Calculated properties

the reaction Co(CH2CHCH)(CO)3* → Co(CO)3* + CH2CHCH* on Co/Si-terminated CoSi(100) by harmonic transition-state theory on rev-vdW-DF2 (remark: this method missed its lab check on barriers; no saddle, as the path falls straight to the products) => log10 of the backward rate constant in s⁻¹ (300 °C, per site at unit coverages) 4.7